First-principles data

* β-phase Ga2O3 (C2/m) at a doping level of 3.2×10²¹ cm⁻³ (Tl substituting for 8.33% of the Ga atoms), r2SCAN cell dimensions of the dopant-free crystal, periodic neutral dopants on 6-coordinate sites with O ligands, local point group m, spin-orbit effects excluded: TASK on r2SCAN geometries (remark: not checked against measurements) shift on doping of the lowest level into which the valence band edge splits -0.281 eV, spectral weight of the lowest level into which the valence band edge splits 13 %, shift on doping of the second-lowest level into which the valence band edge splits 0.000 eV, spectral weight of the second-lowest level into which the valence band edge splits 74 %
* Sb-substituted 4H-SiC (P63mc, 2.08% of C atoms replaced, dopant density 1.0×10²¹ cm⁻³), neutral dopant in a periodic supercell, hexagonal site with 4 Si neighbors, undoped r2SCAN lattice parameters, 3m site symmetry, without SOC: LAK on r2SCAN geometries (remark: not checked against measurements; another form is close in energy, and other methods may prefer it) shift on doping of the lowest level into which the valence band edge splits -0.345 eV, spectral weight of the lowest level into which the valence band edge splits 35 %, shift on doping of the second-lowest level into which the valence band edge splits 0.289 eV, spectral weight of the second-lowest level into which the valence band edge splits 59 %
* 2H-WSe2 (P63/mmc) containing 2.0×10²¹ cm⁻³ substitutional P_Se defects (6.25% of Se sites), non-SOC calculation, bulk layered phase, ordered array of charge-neutral dopants, undoped lattice constants from r2SCAN+rVV10: r2SCAN on r2SCAN+rVV10 geometries (remark: not checked against measurements) shift on doping of the lowest level into which the valence band edge splits -0.618 eV, spectral weight of the lowest level into which the valence band edge splits 21 %, shift on doping of the second-lowest level into which the valence band edge splits 0.344 eV, spectral weight of the second-lowest level into which the valence band edge splits 77 %
* In-doped SiGe (F-43m, 8.7×10²⁰ cm⁻³, 3.7% of Ge sites substituted), atomically ordered alloy, neutral dopants on a regular lattice, r2SCAN cell of the dopant-free crystal, SOC off: r²SCAN (remark: not checked against measurements) shift on doping of the lowest level into which the valence band edge splits -0.601 eV, spectral weight of the lowest level into which the valence band edge splits 15 %, shift on doping of the second-lowest level into which the valence band edge splits 0.225 eV, spectral weight of the second-lowest level into which the valence band edge splits 83 %